Formula; Symmetry; Method; Spin-spiral energy gain over the lowest collinear state [meV per magnetic atom]; Spin rotation per unit length along the spiral propagation direction [° per nm]; Pitch length of the magnetic spiral [Å]; Deviation from collinearity of the nearest mutually rotated spins in the spin spiral [deg]
monoclinic K4Fe3AlO8; No. 9; r2SCAN+U; 6.2; 201; 18; 77